{"formula": "amorphous InGaZnO4 of low density (5.53 g/cm³)", "case": "O atom (bonded to 2 In, 1 Ga and 2 Zn; to 1 In, 1 Ga and 2 Zn without the defect; 2.54 Å from the defect) at an O vacancy holding one H (charge +1; as H on metal; the missing O was bonded to 3 In and 1 Ga; nearest metals Ga at 1.9 Å, In at 2.3 Å, In at 2.4 Å, In at 2.5 Å and In at 3.0 Å)", "xc": "r2SCAN", "remark": "not checked against measurements; a learned potential made the glass; without the cell's charged background, about 0.2 eV higher per unit of positive charge; with the core hole its sign may differ", "initial-state O 1s binding-energy shift (relative to its element's mean in the defect-free film) [eV]": -0.15, "initial-state O 1s binding-energy shift (relative to the same atom without the defect) [eV]": 0.07}
{"formula": "amorphous indium gallium zinc oxide with an atomic ratio of In:Ga:Zn = 1:1:2", "case": "O atom (bonded to 2 In and 1 Zn; 2.97 Å from the defect) at an O vacancy holding one H (charge +1; as H on metal; the missing O was bonded to 2 In and 2 Zn; nearest metals Zn at 1.8 Å, In at 2.1 Å, In at 2.3 Å, Zn at 2.5 Å and In at 3.1 Å)", "xc": "r2SCAN", "remark": "not checked against measurements; a learned potential made the glass; without the cell's charged background, about 0.2 eV higher per unit of positive charge; with the core hole its sign may differ", "initial-state O 1s binding-energy shift (relative to its element's mean in the defect-free film) [eV]": -0.03, "initial-state O 1s binding-energy shift (relative to the same atom without the defect) [eV]": 0.13}